Simulation summary

When an O vacancy with added H near the interface of amorphous SiO2 on amorphous InGaZnO4 (0.8 Å into the amorphous InGaZnO4 from interface 1) is calculated with HSE06 (remark: one site in one model; a lower structure may be missing; the passivant doesn't stay bonded at the defect; includes a wider rearrangement of the stack; not checked against measurements), the H dissociation energy to interstitial H 4.1 Å into a-SiO2, EF at the VBM of a-InGaZnO4 is 1.12 eV and the binding energy relative to interstitial H 4.1 Å into amorphous SiO2, bound positive, Fermi level at the amorphous InGaZnO4 conduction band edge is 1.12 eV.